Calculations on the point defect Va_{Ga} (q = 0) (site 1 of 4) in orthorhombic ordered Ga0.8Al0.2As0.2Sb0.8 in Imm2 (30 atoms per supercell, pure elements as reference) with SOGGA (remark: doubtful: it includes the strain energy of another functional's geometry) yield a defect formation energy of 2.57 eV. With LDA, we obtain for a neutral As vacancy (next to 2 B and 2 Ga) in Ga3BN2As2 in Cm (32-atom cell, from the pure elements) (remark: doubtful: it includes the strain energy of another functional's geometry) a defect formation energy of 2.53 eV. Calculations on the point defect Va_{Se} (q = 0) (site 3 of 5) in orthorhombic ordered Sn0.125Ge0.875Se0.875Te0.125 in Pmm2 (32 atoms per supercell, pure elements as reference) with revTPSS (remark: doubtful: it includes the strain energy of another functional's geometry) yield a defect formation energy of 2.09 eV. Calculations on the point defect Ba_{i} (q = 0) in monoclinic Ba2MgB2S6 in C2/m (33 atoms per supercell, pure elements as reference) with PBEsol (remark: doubtful: two programs disagree under PBEsol) yield a defect formation energy of -0.96 eV. Calculations on the point defect Va_{B} (q = 0) in hexagonal BaAlBO3F2 in P6_3/m (48 atoms per supercell, pure elements as reference) with r2SCAN yield a defect formation energy of 12.04 eV. Calculations on the point defect Mn_{Cr} (q = 0) in cubic CrMn2Ga in Fm-3m (32 atoms per supercell, pure elements as reference) with SevenNet-0 (machine-learned potential) yield a defect formation energy of 0.48 eV. Calculations on the point defect Va_{Sn} (q = 0) (site 5 of 5) in orthorhombic Sn7ZnO8 in Amm2 (32 atoms per supercell, pure elements as reference) with optB88-vdW (remark: doubtful: it includes the strain energy of another functional's geometry) yield a defect formation energy of 3.18 eV. Calculations on the point defect Na_{Mn} (q = 0) in tetragonal Na2MnSnSe4 in P-4 (32 atoms per supercell, pure elements as reference) with rMS-RPBEl (remark: doubtful: it includes the strain energy of another functional's geometry) yield a defect formation energy of 0.20 eV.